DFT results

When FePtNi6 in Fm-3m is calculated with DFT-PBEsol, the electronic DOS in a window of about ±0.2 eV centered on the Fermi energy is 1.147 states/eV per atom, the degree of spin polarisation around E_F is -67.95 % and the largest atomic spin magnetic moment is 2.966 μB.